DFT results

- YOs$_2$Ir$_3$ (space group P6/mmm, #191): DFT (r2SCAN) average volume per atom 17.3 Å^3/atom
- PdTi2O6 (space group P-31m): r2SCAN+rVV10 rigidity modulus 40 GPa, Young's modulus of elasticity 101 GPa
- Ag$_3$Au$_5$S$_4$ (space group P2/m, #10): DFT (PBEsol) enthalpy of formation -0.04 eV/atom
- Ca$_3$AsCl$_3$ (space group Pm$\bar{3}$m, #221): r2SCAN+rVV10 density ρ 2.68 g/cm^3, energy above the convex hull of competing phases -26 meV atom⁻¹, crystal binding energy relative to isolated atoms 4.31 eV/atom
- Li$_2$Cu$_5$S$_5$ (space group P3m1, #156): DFT (r2SCAN) average volume per atom 15.8 Å^3/atom
- Zr$_2$Pt$_3$Ga$_2$ (space group P6$_3$/mmc, #194): DFT (PBE) magnetic moment 0.00 μB/atom
- high-pressure clinoenstatite (MgSiO$_3$): DFT (r2SCAN) magnetic moment 0.00 μB/atom
- TiOF$_2$ (space group P$\bar{6}$m2, #187): r2SCAN+U density ρ 2.78 g/cm^3, energy above the convex hull of competing phases 29 meV atom⁻¹; vs measured: TiOF2 (cubic, Pm-3m): density 3.09 g/cm³ (X-ray diffraction)